{"compound": "HgRb₃F₅", "space_group": "No. 123", "method": "r²SCAN", "density [g/cm³]": 4.68, "cohesive energy [eV/atom]": 3.25}
{"compound": "ErS2", "space_group": "P21/c", "method": "r²SCAN", "density [g/cm³]": 6.54, "energy above competing phases [meV/atom]": 27}